Simulation summary

Ni4 on θ-TaN(0001) terminated by a full NH layer in place of the next N, before reaction with the surface; RPBE (remark: the same calculation in r2SCAN+rVV10 missed its lab check; a lower flat form between the capping groups may have been missed; rests on an intact structure that is metastable against reacting with the surface; the flat form may be barely stable, or a saddle; an idealized termination); energy of the heaped or upright form less the flat-lying form -1.79 eV
4-atom Cu cluster on Ru(0001), with a full layer of H in fcc hollows, before reaction with the surface; DFT (PBEsol) (remark: the same calculation in r2SCAN+rVV10 missed its lab check; rests on an intact structure that is metastable against reacting with the surface); energy of the heaped or upright form less the flat-lying form -0.03 eV
a 6-atom Mo cluster on monolayer 1T-PtSe2, unreacted with the surface; r²SCAN+rVV10 (remark: this method missed its lab check; a larger cell may hold a lower, longer shape; rests on an intact structure that is metastable against reacting with the surface; the flat form isn't level); energy of the heaped or upright form less the flat-lying form -1.94 eV
5-atom Ag nucleus on a Cu(100) substrate, before reaction with the surface; RPBE (remark: the same calculation in r2SCAN+rVV10 missed its lab check; a larger cell may hold a lower, longer shape); energy of the heaped or upright form less the flat-lying form 0.47 eV
a 2-atom Pt cluster on Mo(110), unreacted with the surface; r²SCAN+rVV10 (remark: this method missed its lab check); energy of the heaped or upright form less the flat-lying form 3.78 eV
a 3-atom Mo cluster on TiN(111), with a full layer of F in the places of the next N, unreacted with the surface; DFT (PBEsol) (remark: the same calculation in r2SCAN+rVV10 missed its lab check; rests on an intact structure that is metastable against reacting with the surface; an idealized termination); energy of the heaped or upright form less the flat-lying form 0.00 eV
a 2-atom Ag cluster on bare α-Al2O3(0001), unreacted with the surface; r²SCAN+rVV10 (remark: this method missed its lab check; the flat form isn't level); energy of the heaped or upright form less the flat-lying form 0.72 eV
Sb_2 supported on CH₃-passivated Si(111), every top-layer Si atom capped by a single CH₃, before reaction with the surface; r²SCAN+rVV10 (remark: this method missed its lab check); energy of the heaped or upright form less the flat-lying form 0.07 eV
adsorbed Sb cluster of size n = 2 on an isolated MoS₂ monolayer with a 1/16 fraction of S vacancies in its top S plane, before reaction with the surface; HSE06+D3(BJ)//r²SCAN+rVV10 (remark: the same calculation in r2SCAN+rVV10 missed its lab check; the flat form isn't level); energy of the heaped or upright form less the flat-lying form -0.10 eV
clean MgO(100) surface with an adsorbed Ta_5 cluster, before reaction with the surface; DFT (PBEsol) (remark: the same calculation in r2SCAN+rVV10 missed its lab check; the program warned about an electronic state; the flat form isn't level); energy of the heaped or upright form less the flat-lying form -2.46 eV
a 6-atom Mn cluster on monolayer WSe2, unreacted with the surface; rev-vdW-DF2 (remark: the same calculation in r2SCAN+rVV10 missed its lab check; the flat form isn't level); energy of the heaped or upright form less the flat-lying form -0.68 eV
rhodium cluster (2 atoms) on SiO₂ (α-cristobalite, (101) surface, 4.9 Si-CH₃ per nm²), before reaction with the surface; rev-vdW-DF2 (remark: the same calculation in r2SCAN+rVV10 missed its lab check; rests on an intact structure that is metastable against reacting with the surface); energy of the heaped or upright form less the flat-lying form 0.34 eV
clean AlN(101̄0) surface with an adsorbed Ru_4 cluster, before reaction with the surface; DFT (PBEsol) (remark: the same calculation in r2SCAN+rVV10 missed its lab check; a larger cell may hold a lower, longer shape; its magnetic state differs between methods); energy of the heaped or upright form less the flat-lying form 0.52 eV
Cu_4 on H-terminated Ge(100)-(2×1), one H per dimer atom, before reaction with the surface; HSE06+D3(BJ)//r²SCAN+rVV10 (remark: the same calculation in r2SCAN+rVV10 missed its lab check; may include a change of the surface itself; an atom lies within the surface; rests on an intact structure that is metastable against reacting with the surface; the flat form isn't level); energy of the heaped or upright form less the flat-lying form 0.15 eV
graphene-supported Ag_4 cluster, before reaction with the surface; r²SCAN+rVV10 (remark: this method missed its lab check; the flat form may be barely stable, or a saddle); energy of the heaped or upright form less the flat-lying form -0.09 eV
copper cluster (n = 5) on a bare monoclinic-phase HfO₂(1̄11) substrate, before reaction with the surface; r²SCAN+rVV10 (remark: this method missed its lab check); energy of the heaped or upright form less the flat-lying form 0.59 eV
clean GaN(101̄0) surface with an adsorbed Ir_4 cluster, before reaction with the surface; DFT (PBEsol) (remark: the same calculation in r2SCAN+rVV10 missed its lab check; a larger cell may hold a lower, longer shape; the flat form isn't level); energy of the heaped or upright form less the flat-lying form 0.28 eV
4-atom Sb nucleus on a W(110) substrate, before reaction with the surface; RPBE (remark: the same calculation in r2SCAN+rVV10 missed its lab check; a much lower form may have been missed; a larger cell may hold a lower, longer shape); energy of the heaped or upright form less the flat-lying form 4.31 eV
Mo cluster of 2 atoms on β-Si₃N₄(101̄0) carrying 4.5 NH₂/nm² and 4.5 NH/nm², before reaction with the surface; DFT (PBEsol) (remark: the same calculation in r2SCAN+rVV10 missed its lab check; may include a change of the surface itself; the flat form isn't level); energy of the heaped or upright form less the flat-lying form -0.05 eV
Bi_3 on 2D hexagonal BN (monolayer), before reaction with the surface; r²SCAN+rVV10 (remark: this method missed its lab check); energy of the heaped or upright form less the flat-lying form 0.13 eV
Cu_6 on clean tetragonal W₂N(001) (β-Mo₂N structure), before reaction with the surface; r²SCAN+rVV10 (remark: this method missed its lab check; the slab's magnetism may be an artefact; the surface is metastable, as it has a lower form; the flat form isn't level); energy of the heaped or upright form less the flat-lying form 2.73 eV